Calculated properties

crystal & case & method & remark & result \\
\hline
single gas-phase pair of neutral Al and S atoms & lowest electronic state found, unrestricted calculation & scalar-relativistic r2SCAN & spin-contaminated, so the true ground state's may differ & excess of α over β electrons at an interatomic distance of 0.3 Å 1 \\
single gas-phase pair of neutral Be and Y atoms & lowest electronic state found, unrestricted calculation & scalar-relativistic r2SCAN & - & excess of α over β electrons at an interatomic distance of 0.35 Å 1; excess of α over β electrons at an interatomic distance of 0.4 Å 1; excess of α over β electrons at an interatomic distance of 0.45 Å 1; excess of α over β electrons at an interatomic distance of 0.5 Å 1; excess of α over β electrons at an interatomic distance of 0.6 Å 1; excess of α over β electrons at an interatomic distance of 0.7 Å 1 \\
single gas-phase pair of neutral K and Cu atoms & lowest electronic state found, unrestricted calculation & scalar-relativistic LDA & unlike r2SCAN's & excess of α over β electrons at an interatomic distance of 0.6 Å 0.00 \\
an isolated pair of neutral Mn and Pt atoms & lowest electronic state found, spin-unrestricted & scalar-relativistic ωB97M-V & unlike r2SCAN's & excess of α over β electrons at an interatomic distance of 1.4 Å 1 \\
an isolated pair of neutral Ba and Hg atoms & lowest electronic state found, spin-unrestricted & scalar-relativistic r2SCAN & spin-contaminated, so the true ground state's may differ & excess of α over β electrons at an interatomic distance of 3.25 Å 0.00; excess of α over β electrons at an interatomic distance of 3.5 Å 0.00 \\
single gas-phase pair of neutral Ir and Pb atoms & lowest electronic state found, unrestricted calculation & scalar-relativistic r2SCAN & spin-contaminated, so the true ground state's may differ & excess of α over β electrons at an interatomic distance of 0.45 Å 1 \\
an isolated pair of neutral Co and Au atoms & lowest electronic state found, spin-unrestricted & scalar-relativistic r2SCAN & - & excess of α over β electrons at an interatomic distance of 1.8 Å 2; excess of α over β electrons at an interatomic distance of 2 Å 2; excess of α over β electrons at an interatomic distance of 2.2 Å 2 \\
single gas-phase pair of neutral Ge and Lu atoms & lowest electronic state found, unrestricted calculation & scalar-relativistic r2SCAN & - & excess of α over β electrons at an interatomic distance of 0.8 Å 1; excess of α over β electrons at an interatomic distance of 0.9 Å 1; excess of α over β electrons at an interatomic distance of 1 Å 1; excess of α over β electrons at an interatomic distance of 1.1 Å 1; excess of α over β electrons at an interatomic distance of 1.2 Å 1; excess of α over β electrons at an interatomic distance of 1.3 Å 1 \\
single gas-phase pair of neutral C and Rh atoms & lowest electronic state found, unrestricted calculation & scalar-relativistic r2SCAN & - & excess of α over β electrons at an interatomic distance of 0.15 Å 3; excess of α over β electrons at an interatomic distance of 0.2 Å 1; excess of α over β electrons at an interatomic distance of 0.25 Å 1; excess of α over β electrons at an interatomic distance of 0.3 Å 1; excess of α over β electrons at an interatomic distance of 0.35 Å 1; excess of α over β electrons at an interatomic distance of 0.4 Å 1 \\
an isolated pair of neutral Ar and Cr atoms & lowest electronic state found, spin-unrestricted & scalar-relativistic Hartree-Fock & unlike r2SCAN's & excess of α over β electrons at an interatomic distance of 0.4 Å 2; excess of α over β electrons at an interatomic distance of 0.7 Å 0.00; excess of α over β electrons at an interatomic distance of 1.6 Å 6 \\
single gas-phase pair of neutral C and Cr atoms & lowest electronic state found, unrestricted calculation & scalar-relativistic LDA & unlike r2SCAN's & excess of α over β electrons at an interatomic distance of 0.5 Å 0.00; excess of α over β electrons at an interatomic distance of 0.7 Å 2; excess of α over β electrons at an interatomic distance of 0.8 Å 2 \\
single gas-phase pair of neutral Cr and Lu atoms & lowest electronic state found, unrestricted calculation & scalar-relativistic r2SCAN & - & excess of α over β electrons at an interatomic distance of 0.3 Å 1; excess of α over β electrons at an interatomic distance of 0.35 Å 1; excess of α over β electrons at an interatomic distance of 0.4 Å 1; excess of α over β electrons at an interatomic distance of 0.45 Å 1; excess of α over β electrons at an interatomic distance of 0.5 Å 1; excess of α over β electrons at an interatomic distance of 0.6 Å 1 \\
single gas-phase pair of neutral C and Ar atoms & lowest electronic state found, unrestricted calculation & scalar-relativistic Hartree-Fock & unlike r2SCAN's & excess of α over β electrons at an interatomic distance of 0.2 Å 2 \\
single gas-phase pair of neutral Te and Hg atoms & lowest electronic state found, unrestricted calculation & scalar-relativistic Hartree-Fock & unlike r2SCAN's & excess of α over β electrons at an interatomic distance of 0.6 Å 6; excess of α over β electrons at an interatomic distance of 0.7 Å 2; excess of α over β electrons at an interatomic distance of 2.4 Å 2 \\
an isolated pair of neutral Ge and Kr atoms & lowest electronic state found, spin-unrestricted & scalar-relativistic r2SCAN & - & excess of α over β electrons at an interatomic distance of 0.6 Å 4; excess of α over β electrons at an interatomic distance of 0.7 Å 2; excess of α over β electrons at an interatomic distance of 0.8 Å 2; excess of α over β electrons at an interatomic distance of 0.9 Å 2; excess of α over β electrons at an interatomic distance of 1 Å 2; excess of α over β electrons at an interatomic distance of 1.1 Å 2 \\
single gas-phase pair of neutral Al and As atoms & lowest electronic state found, unrestricted calculation & scalar-relativistic CCSD(T) & unlike r2SCAN's & excess of α over β electrons at an interatomic distance of 0.3 Å 0.00; excess of α over β electrons at an interatomic distance of 0.35 Å 0.00 \\
single gas-phase pair of neutral B and Rb atoms & lowest electronic state found, unrestricted calculation & scalar-relativistic CCSD(T) & unlike r2SCAN's & excess of α over β electrons at an interatomic distance of 0.125 Å 2; excess of α over β electrons at an interatomic distance of 0.15 Å 2; excess of α over β electrons at an interatomic distance of 0.2 Å 0.00; excess of α over β electrons at an interatomic distance of 0.25 Å 0.00 \\
an isolated pair of neutral Rb and Re atoms & lowest electronic state found, spin-unrestricted & scalar-relativistic PBE0 & unlike r2SCAN's & excess of α over β electrons at an interatomic distance of 1.6 Å 2; excess of α over β electrons at an interatomic distance of 1.8 Å 2 \\
single gas-phase pair of neutral Ga and I atoms & lowest electronic state found, unrestricted calculation & scalar-relativistic LDA & unlike r2SCAN's & excess of α over β electrons at an interatomic distance of 0.6 Å 2 \\
single gas-phase pair of neutral Br and Pb atoms & lowest electronic state found, unrestricted calculation & scalar-relativistic Hartree-Fock & unlike r2SCAN's & excess of α over β electrons at an interatomic distance of 0.4 Å 5 \\
single gas-phase pair of neutral Cu and Mo atoms & lowest electronic state found, unrestricted calculation & scalar-relativistic r2SCAN & - & excess of α over β electrons at an interatomic distance of 0.7 Å 3; excess of α over β electrons at an interatomic distance of 0.8 Å 3; excess of α over β electrons at an interatomic distance of 0.9 Å 3; excess of α over β electrons at an interatomic distance of 1 Å 3; excess of α over β electrons at an interatomic distance of 1.1 Å 3; excess of α over β electrons at an interatomic distance of 1.2 Å 3 \\
an isolated pair of neutral S and Mn atoms & lowest electronic state found, spin-unrestricted & scalar-relativistic r2SCAN & - & excess of α over β electrons at an interatomic distance of 0.5 Å 1; excess of α over β electrons at an interatomic distance of 0.6 Å 1; excess of α over β electrons at an interatomic distance of 0.7 Å 3; excess of α over β electrons at an interatomic distance of 0.8 Å 3; excess of α over β electrons at an interatomic distance of 0.9 Å 1; excess of α over β electrons at an interatomic distance of 1 Å 3 \\
single gas-phase pair of neutral Se and Lu atoms & lowest electronic state found, unrestricted calculation & scalar-relativistic r2SCAN & - & excess of α over β electrons at an interatomic distance of 1.5 Å 1; excess of α over β electrons at an interatomic distance of 1.6 Å 1; excess of α over β electrons at an interatomic distance of 1.8 Å 1; excess of α over β electrons at an interatomic distance of 2 Å 1; excess of α over β electrons at an interatomic distance of 2.2 Å 1 \\
single gas-phase pair of neutral N and Ca atoms & lowest electronic state found, unrestricted calculation & scalar-relativistic CCSD(T) & unlike r2SCAN's & excess of α over β electrons at an interatomic distance of 0.15 Å 1; excess of α over β electrons at an interatomic distance of 0.2 Å 1; excess of α over β electrons at an interatomic distance of 0.25 Å 1 \\